Simulation summary

At the r2SCAN level, a Sb atom occupying a P lattice site (SbP) (site 2 of 3) in Y2RuNi3P4 [No. 115] (1 in 16) shows a mean density of states in a window of roughly ±0.4 eV centred on E_F of 0.432 states/eV per atom.

According to r2SCAN, Pd2AgCu5 [No. 139] has a mean density of states in a window of roughly ±0.4 eV centred on E_F of 0.314 states/eV per atom.

According to r2SCAN, TaW [P-1] has a mean density of states in a window of roughly ±0.4 eV centred on E_F of 0.686 states/eV per atom.

According to vdW-DF-C09, a N atom occupying a S lattice site (NS) (site 1 of 2) in La4PtSeS2 [No. 10] (1 in 8) has a mean density of states in a window of roughly ±0.4 eV centred on E_F of 0.655 states/eV per atom.

At the r2SCAN level, a neutral Au-on-In antisite (site 2 of 3) in Pd4AuIn3 [P4/mmm] (32-atom cell) shows a mean density of states in a window of roughly ±0.4 eV centred on E_F of 0.345 states/eV per atom.

At the LDA level, SnGeTe [P21/m] shows a mean density of states in a window of roughly ±0.4 eV centred on E_F of 0.277 states/eV per atom.

According to r2SCAN+SOC, a neutral La interstitial (La_i) in La9In3N2 [No. 164] (28-atom cell) has a mean density of states in a window of roughly ±0.4 eV centred on E_F of 0.840 states/eV per atom.

According to r2SCAN, a Ni atom occupying an Al lattice site (NiAl) (site 1 of 5) in Sr2AuAl7 [No. 99] (1 in 28) has a mean density of states in a window of roughly ±0.4 eV centred on E_F of 0.304 states/eV per atom.

At the r2SCAN+rVV10 level, a neutral Fe-site vacancy (VFe) (site 1 of 2) in Fe3Co8Ga5 [No. 166] (48-atom cell) shows a mean density of states in a window of roughly ±0.4 eV centred on E_F of 0.624 states/eV per atom, a degree of spin polarisation around E_F of -31.58 %, a net spin magnetization integrated over the cell of 46.71 μ_B and a highest spin magnetic moment among all atomic sites of 2.986 μ_B.

At the LDA level, a neutral As-site vacancy (VAs) in Ti4As3 [No. 220] (28-atom cell) shows a mean density of states in a window of roughly ±0.4 eV centred on E_F of 0.787 states/eV per atom.

According to SOGGA, a S atom occupying a C lattice site (SC) in Ta4NbC4 [No. 87] (1 in 16) has a mean density of states in a window of roughly ±0.4 eV centred on E_F of 0.362 states/eV per atom.

At the HISS level, a neutral Sn-on-S antisite (site 2 of 6) in HfSnS3Te [Cm] (24-atom cell) shows a mean density of states in a window of roughly ±0.4 eV centred on E_F of 0.047 states/eV per atom.